Simulation summary

crystal	case	method	remark	mean tilt of the tails from the surface normal [degrees]
clean GaN(10-10) surface	ordered monolayer of the phosphonic acid C7H9O3P (R-PO(OH)2 → RPO3H* + H*, R = benzyl, H* on a surface anion), surface density 4.06 molecules per nm², 2 in each cell	rev-vdW-DF2	this kind of calculation missed its lab check; such tilts were far too large; protons moved, so the layer isn't quite the equation's product	35.5